{"formula": "polar orthorhombic (Pca21) ZrO2 with La on 6.25% of the cation sites, Gd on 6.25% of the cation sites and compensating vacancies on 3.12% of the O sites", "case": "stress-free, one quasi-random Zr28La2Gd2O62 cell", "xc": "PBEsol", "remark": "not checked against measurements; the polar phase is strongly distorted", "ε_∞ (mean)": 5.36}
{"formula": "Cl⁺ fragment ion production via e⁻ + AlCl₃ → AlCl₂ + Cl⁺ + 2e⁻ in the gas phase", "xc": "PBE0-D3(BJ)//ωB97X-D3(BJ)", "remark": "not checked against measurements", "thermochemical threshold E_th(0 K) [eV]": 17.78}
{"formula": "Si0.5Ge0.5(100)-(2×1), with one H on each dimer atom", "case": "band of the Mo-Cl stretch of Cl bonded to Mo (mixed with the skeletal bend at Mo bonded to Cl, two O and Si; one mode per cell) at the reacting site after the step Si-H* + MoO2Cl2 → Si-MoO2Cl* + HCl, 1.2 nm² cell", "xc": "PBEsol", "remark": "one random arrangement of the alloy; the product may have lower forms", "wave number (harmonic) [cm⁻¹]": 428}
{"formula": "MoHO₂I + H → MoO₂I + H₂ reaction with all species adsorbed on Mo(110)", "xc": "r²SCAN+rVV10//rev-vdW-DF2", "remark": "this method puts whole depositions too far uphill; a bond is so stretched that an adsorbate may be little more than its pieces", "Δ_rE for separately adsorbed species [eV]": 0.89}